Calculated properties

Task: estimate the DFT-r2SCAN result for gold indium tin antimonide (Au$_4$In$_4$SnSb$_3$) [Amm2].
Answer: N(E) within ~0.4 eV of E$_F$ 0.362 states/eV per atom

Q: What does DFT-PBE give for the (001) face of Ni [Fm$\bar{3}$m] (5.3 Å film)?
A: The γ$_{surf}$ is 2.22 J m⁻².
In the lab, Ni (fcc, Fm-3m) shows a mean surface energy of 1.8 J/m².

Task: estimate the DFT-PBE result for a freestanding sheet of LiOH [P4/nmm] (2 layers).
Answer: computed E$_g$ (direct) 4.229 eV

Q: What does DFT-PBE give for a neutral N vacancy (next to 1 Al and 3 Ga) in GaAl2N3 [P63mc] (48-atom cell, from the pure elements)?
A: The ΔE$_f$ is 3.61 eV.